Cu2Ga3 (#164), +2.25% uniaxial strain along [0001], other dimensions held by r²SCAN → lowest q = 0 optical phonon frequency ν_opt (minus sign if imaginary) 82.35 cm-1
Br2Cl4Cs2Te (#139) by mBEEF → hole effective mass mh* harmonically averaged over directions 1.729 m_e
Mo5Nb2Ta (#139), -1.5% biaxial strain in the (001) plane by GGA-PBEsol → V/N 15.8 A^3/atom
ordered CsMgP0.5As0.5 (#99) by LAK (remark: doubtful) → hole effective mass mh* harmonically averaged over directions 0.890 m_e
N6Sc5Y (#164) by r2SCAN+SOC → ΔEf -2.13 eV atom⁻¹
F6K2LuNa (#87) by GGA-PBEsol → ΔEf -3.30 eV atom⁻¹
CSi7 (#6) by GGA-PBEsol → ΔEf 0.16 eV atom⁻¹
Mg3NiO4 (#221), -3% uniaxial strain along [110] by r2SCAN+rVV10 → maximum local spin moment 1.562 μ_B, energy difference ΔE with respect to the unstrained lattice 8.803 meV atom⁻¹, uniaxial stress (+ tensile, − compressive) -10.50 GPa